Computed values

bare ruthenium(0001), reaction [C6H13S]* + HfCl4 → Cl* + [C6H13S]HfCl3 at a full inhibitor layer of hexanethiol (bound by HexSH → C6H13S* + ½ H2; 5.7 per nm²), slab cell with a surface area of 1.57 nm² | rev-vdW-DF2//r2SCAN+rVV10 (remark: not checked against measurements; from a constrained structure, not a true saddle; the top may be a constrained point on the way into the layer) | ETS relative to the separated reactants: 2.72 eV
bare tungsten(110), reaction AlMe2(OiPr) → AlMe(OiPr)* + Me* (AlMe2(OiPr) = isopropoxodimethylaluminium) at a full inhibitor layer of (dimethylamino)trimethylsilane (bound by SiMe3(NMe2) → SiC5H14N* + ½ H2; 2.0 per nm²), slab cell with a surface area of 1.48 nm² | r2SCAN+rVV10 (remark: not checked against measurements; from a constrained structure, not a true saddle; the top may be a constrained point on the way into the layer) | ETS relative to the separated reactants: -0.03 eV | inhibitor-induced shift in transition-state energy (inhibited minus uninhibited surface, each at its best site): 2.95 eV
a-SiO2 with a surface OH coverage of 4.1 per nm², reaction O-H* + Mo(NtBu)2(NMe2)2 → O-Mo(NtBu)2(NMe2)* + HNMe2 (Mo(NtBu)2(NMe2)2 = bis(tert-butylimido)bis(dimethylamido)molybdenum) at a full inhibitor layer of trimethoxy(propyl)silane (bound by Si(nPr)(OMe)3 + H* → SiC5H13O2* + CH4O; 2.8 per nm²), slab cell with a surface area of 1.45 nm² | HSE06-D3(BJ)//r2SCAN+rVV10 (remark: not checked against measurements; from a constrained structure, not a true saddle; one patch of a glass that a learned potential made; the slab has a lower form) | ETS relative to the separated reactants: 4.66 eV | surface reaction barrier starting from the adsorbed state: 5.46 eV
a-Al2O3 with a surface OH coverage of 7.2 per nm², reaction [C3H7O]* + Mo(CO)6 → [C3H7O]Mo(CO)5* + CO at a full inhibitor layer of isopropanol (bound by iPrOH + OH* → C3H7O* + H2O; 3.6 per nm²), less one molecule per cell,, slab cell with a surface area of 1.11 nm² | optB88-vdW//r2SCAN+rVV10 (remark: not checked against measurements; one patch of a glass that a learned potential made; the slab has a lower form) | ETS relative to the separated reactants: 0.53 eV | surface reaction barrier starting from the adsorbed state: 1.37 eV | final-state energy with products adsorbed, relative to reactants at infinite separation: 0.21 eV | ΔE_rxn (separated reactants → separated products): 0.23 eV
clean TiN(100) surface, reaction [C2H3O2]* + MoF6 → F* + [C2H3O2]MoF5* at a full inhibitor layer of acetic acid (bound by AcOH → C2H3O2* + ½ H2; 5.6 per nm²), less one molecule per cell,, slab cell with a surface area of 1.78 nm² | r2SCAN+rVV10 (remark: not checked against measurements) | ETS relative to the separated reactants: -1.86 eV | surface reaction barrier starting from the adsorbed state: 2.09 eV
amorphous Si3N4 with 4.3×10¹⁴ cm⁻² NH2 and 4.3×10¹⁴ cm⁻² NH, reaction [C2H4S2]H* + MoCl5 → [C2H4S2]MoCl4* + HCl at a full inhibitor layer of 1,2-ethanedithiol (bound by ethanedithiol + NH2* → C2H5S2* + NH3; 3.4 per nm²), less one molecule per cell,, slab cell with a surface area of 1.16 nm² | rev-vdW-DF2//r2SCAN+rVV10 (remark: not checked against measurements; its edge-sharing tetrahedra may be unusually reactive; one patch of a glass that a learned potential made; the reference layer relaxed to a lower form; the slab has a lower form) | ETS relative to the separated reactants: -0.53 eV | surface reaction barrier starting from the adsorbed state: 0.67 eV | final-state energy with products adsorbed, relative to reactants at infinite separation: -0.99 eV | ΔE_rxn (separated reactants → separated products): -0.77 eV
amorphous HfO2 with 6.7 OH per nm², reaction [C3H7O]* + HfCp(NMe2)3 → NMe2* + [C3H7O]Hf(C5H5)(NMe2)2 (HfCp(NMe2)3 = (cyclopentadienyl)tris(dimethylamido)hafnium) at a full inhibitor layer of isopropanol (bound by iPrOH + OH* → C3H7O* + H2O; 5.0 per nm²), less one molecule per cell,, 1.19 nm² cell | HSE06-D3(BJ)//r2SCAN+rVV10 (remark: not checked against measurements; from a constrained structure, not a true saddle; one patch of a glass that a learned potential made) | ETS relative to the separated reactants: 3.61 eV | surface reaction barrier starting from the adsorbed state: 4.36 eV
bare Mo(110), reaction MoOCl4 → MoOCl3* + Cl* at a full inhibitor layer of pyridine (bound by pyridine → C5H4N* + ½ H2; 4.6 per nm²), 1.54 nm² cell | r2SCAN+rVV10 (remark: not checked against measurements; a higher saddle may lie on the way; the top may be a constrained point on the way into the layer) | ETS relative to the separated reactants: -0.97 eV
hydroxylated m-ZrO2(-111) with 4.5 bridging OH/nm², reaction O-H* + HfCp(OMe)3 → O-Hf(OMe)3* + CpH (HfCp(OMe)3 = (cyclopentadienyl)trimethoxohafnium), slab cell with a surface area of 1.33 nm² | r2SCAN+rVV10 (remark: this method missed its lab check on barriers) | ETS relative to the separated reactants: -2.66 eV